Computed values

Crystal  Symmetry  System  Method  Remark  Result
GaAs  F4̄3m, #216  C substituting for As at the (110) antiphase boundary, after shear displacement parallel to the boundary plane, starting from the ideal structure, defect charge q = -1  PBEsol on rescaled r2SCAN geometries (VASP)  not checked against measurements; the reference site may not be converged  ΔE_seg (site adjacent to the fault plane, nearest position, negative = segregation favored) 0.075 eV; E_seg at the most stable site near the fault, negative for binding -0.074 eV
Cu  Fm3̄m, #225  pair of substitutional molybdenum (replacing copper) and interstitial nitrogen atoms, supercell, N_sites = 108  PBEsol on rescaled r2SCAN geometries  not checked against measurements  E_bind for the most energetically favourable geometry found (positive if bound) 1.342 eV
Σ7 (321)[-111] symmetric tilt grain boundary in rock-salt TiC  -  -  PBEsol  not checked against measurements  work of separation (W_sep) 4.21 J/m^2
one Ne atom on free-standing monolayer 1H-MoS2 with O in place of one S of the upper face  -  TS geometry for crossing the membrane  r2SCAN+rVV10  bonds of the sheet break open; new bonds form within the sheet  height above the sheet's mid-plane -1.13 Å; in-plane distance from the defect centre 1.35 Å; Bader effective charge of Ne -0.07 e; nearest-neighbour Ne(guest)–Mo(sheet) separation 2.32 Å; pore widening, taken as the average in-plane shift of the nearest atoms away from the guest 1.44 Å; maximum displacement of the membrane atoms 1.44 Å